Computed values

Calculations on C10H14ClNO3 [P21] with r2SCAN+rVV10 yield a shear modulus of 4.5 GPa, a Young's modulus of 12.1 GPa, a Poisson ratio of 0.34, a density of 1.43 g/cm³, a hydrostatic bulk modulus of 13.0 GPa and a universal anisotropy index of 0.82.
Calculations on Mg7Pd2In2 [Immm] with r2SCAN meta-GGA yield a shear modulus of 26.9 GPa, a Young's modulus of 70.2 GPa, a Poisson ratio of 0.30, a density of 4.61 g/cm³, a hydrostatic bulk modulus of 58.6 GPa and a universal anisotropy index of 1.3.
With r2SCAN meta-GGA, we obtain for PrEuCuS3 [Pnma] a shear modulus of 40.3 GPa, a Young's modulus of 102 GPa, a Poisson ratio of 0.26, a density of 5.82 g/cm³, a hydrostatic bulk modulus of 71.2 GPa and a universal anisotropy index of 0.17.
With r2SCAN meta-GGA, we obtain for BaMg2RuGa [P4/mmm] a shear modulus of 26.4 GPa, a Young's modulus of 68.2 GPa, a Poisson ratio of 0.29, a density of 4.68 g/cm³, a hydrostatic bulk modulus of 54.5 GPa and a universal anisotropy index of 2.7.